{"compound": "YClBr2", "space_group": "C2/m", "method": "r2SCAN+D3(BJ)", "reciprocal of the direction-averaged inverse hole effective mass [m_0]": 1.481, "Voigt–Reuss–Hill shear modulus [GPa]": 5.72, "Young's modulus E in the Hill approximation [GPa]": 14.64, "νH": 0.281}
{"compound": "ZnAs2F12", "space_group": "P-1", "system": "sheet, 2 layers", "method": "rVV10", "remark": "doubtful", "reciprocal of the direction-averaged inverse hole effective mass [m_0]": 5.939}
{"compound": "InSb3S2Te4", "space_group": "P1", "system": "sheet, 1 layer", "method": "r2SCAN+D3(BJ)", "reciprocal of the direction-averaged inverse hole effective mass [m_0]": 0.343}
{"compound": "AsPSr2Zn", "space_group": "Cmc21, no. 36", "method": "GAM", "reciprocal of the direction-averaged inverse hole effective mass [m_0]": 0.333}
{"compound": "Cl6HgPt", "space_group": "C2/m, no. 12", "method": "vdW-DF2", "reciprocal of the direction-averaged inverse hole effective mass [m_0]": 1.847}
{"compound": "Ga4In2SeTe5", "space_group": "Cm, no. 8", "system": "freestanding sheet, 1-layer slab", "method": "r2SCAN+D3(BJ)+SOC", "reciprocal of the direction-averaged inverse hole effective mass [m_0]": 0.324}
{"compound": "Si3GeS4", "space_group": "C2", "method": "r2SCAN+D3(BJ)", "reciprocal of the direction-averaged inverse hole effective mass [m_0]": 0.345}
{"compound": "K2MnCl4Br2", "space_group": "I4/mmm", "method": "r2SCAN+rVV10", "remark": "doubtful", "reciprocal of the direction-averaged inverse hole effective mass [m_0]": 1.373}